{"formula": "CdSiBi2", "sg": "I-42d", "case": "(110) surface, 6.9 Å film", "xc": "PET-OMat-S+D3(BJ) (machine-learned potential)", "surface formation energy [J/m²]": 0.41}
{"formula": "BaPbSn2O6", "sg": "P4/mmm, tetragonal", "xc": "SevenNet-l3i5 (machine-learned potential)", "atomic volume [Å³ per atom]": 14.4}
{"formula": "Al2CO", "sg": "P-6m2, hexagonal", "case": "(11-20) slab, 8.6 Å film", "xc": "PBE", "electron affinity (EA) [eV]": 2.71}
{"formula": "InSb", "sg": "Pa-3", "xc": "PBEsol", "D(E) averaged from about 0.4 eV below to about 0.4 eV above EF [states/eV per atom]": 0.187}
{"formula": "TaMo3N4", "sg": "C2/m, monoclinic", "case": "(010) slab, 4.3 Å film", "xc": "PBEsol", "surface formation energy [J/m²]": 2.77}
{"formula": "Si4GeC3", "sg": "P-43m, cubic", "xc": "PW91", "remark": "doubtful", "D(E) averaged from about 0.4 eV below to about 0.4 eV above EF [states/eV per atom]": 0.117}
{"formula": "CuZnS2", "sg": "P3m1", "case": "(11-20) surface, 3.8 Å film", "xc": "r²SCAN", "D(E) averaged from about 0.2 eV below to about 0.2 eV above EF [states/eV per atom]": 0.355}
{"formula": "Hf2CN", "sg": "C2/m, monoclinic", "case": "(100) slab, 14.6 Å film", "xc": "PBE", "D(E) averaged from about 0.2 eV below to about 0.2 eV above EF [states/eV per atom]": 0.253}
{"formula": "CoAl6", "sg": "C2/m, monoclinic", "case": "(001) slab, 12.7 Å film", "xc": "PBEsol", "work function [eV]": 4.03}
{"formula": "LiZn", "sg": "Fd-3m, cubic", "case": "(001) slab, 5.9 Å film", "xc": "rSCAN", "remark": "doubtful: it includes the strain energy of another functional's geometry", "surface formation energy [J/m²]": 0.89}
{"formula": "IrCuAl2", "sg": "Pmmm, orthorhombic", "case": "Si-on-Al substitution, under -3% of biaxial strain in the (100) plane, 12.5% Si", "xc": "PBE", "lattice parameter along the a axis [Å]": 2.907, "b-axis lattice constant [Å]": 3.213, "c [Å]": 5.851, "mean distance between the dopant and its 14 nearest neighbours [Å]": 2.763, "change in cell volume per atom [%]": 1.716}
{"formula": "cubic Ag2O", "xc": "RPBE", "theoretical E_gap (HOMO-LUMO) [eV]": 0.000}
{"formula": "CuAu2", "sg": "C2/c, monoclinic", "case": "(001) slab, 11.4 Å film", "xc": "PBEsol", "mean nearest-neighbour distance [Å]": 2.703, "z_max − z_min of the slab's atomic positions [Å]": 9.226, "minimum nearest-neighbour distance [Å]": 2.673}
{"formula": "Ta2V3Si", "sg": "P6_3/mmc, hexagonal", "xc": "PBEsol", "D(E) averaged from about 0.4 eV below to about 0.4 eV above EF [states/eV per atom]": 0.967}
{"formula": "GaBi", "case": "(110) slab, about 9 Å thick, with As for the outermost Bi", "xc": "PBEsol", "valence band maximum below the vacuum level [eV]": 4.54}
{"formula": "Cs2PtH3F3", "sg": "Fmm2, orthorhombic", "case": "(110) slab, 12.4 Å film", "xc": "HSE06", "electron affinity (EA) [eV]": 2.44}